Computed values

| crystal | symmetry | case | theory | result |
|---|---|---|---|---|
| intermetallic MgYCu | No. 57 | Au atom occupying a Mg lattice site, 1 of 8 replaced | optB88-vdW | average DOS within approximately ±0.4 eV of the Fermi level 0.692 states/eV per atom |
| Nb3Ru5B2 (niobium ruthenium boride) | No. 127 | - | HSE12s | average DOS within approximately ±0.4 eV of the Fermi level 0.150 states/eV per atom |
| Zr2TiRuN4 | P21/m | neutral N vacancy (next to 3 Ti and 3 Zr), 32-atom cell | HSE06 | average DOS within approximately ±0.4 eV of the Fermi level 0.213 states/eV per atom |
| intermetallic Ti4MoAl3 | No. 8 | - | r²SCAN | average DOS within approximately ±0.4 eV of the Fermi level 0.773 states/eV per atom |
| AuSb (gold antimonide) | No. 62 | (100) surface plane, film 12.3 angstroms in thickness | r²SCAN | average DOS within approximately ±0.4 eV of the Fermi level 0.393 states/eV per atom |
| C4Hf8N3 | No. 12 | neutral interstitial O, 30-site supercell | PBEsol | average DOS within approximately ±0.4 eV of the Fermi level 0.237 states/eV per atom |
| intermetallic TiNi7 | No. 225 | Hf atom occupying a Ti lattice site, 1 of 4 replaced | SCAN+rVV10 | average DOS within approximately ±0.4 eV of the Fermi level 0.888 states/eV per atom; electron spin polarization in an energy window around EF -63.12 %; total spin magnetic moment of the cell 12.41 Bohr magnetons; max. atomic spin moment ms 0.992 Bohr magnetons |
| Co5Ga6 | Immm | - | PBEsol | average DOS within approximately ±0.4 eV of the Fermi level 0.536 states/eV per atom |
| intermetallic Ba2Au3InGa4 | No. 115 | - | LDA | average DOS within approximately ±0.4 eV of the Fermi level 0.502 states/eV per atom |
| intermetallic CrPt5 | No. 38 | - | PBEsol | average DOS within approximately ±0.4 eV of the Fermi level 1.335 states/eV per atom; max. atomic spin moment ms 2.425 Bohr magnetons |
| Sn2S3Te | P3m1 | neutral S vacancy (site 4 of 6), 48-atom cell | r²SCAN | average DOS within approximately ±0.4 eV of the Fermi level 0.201 states/eV per atom |
| ScZr3Rh12 | P4/mmm | Ti substituting for Zr (site 2 of 2), 1 in 6 | r2SCAN+SOC | average DOS within approximately ±0.4 eV of the Fermi level 0.854 states/eV per atom |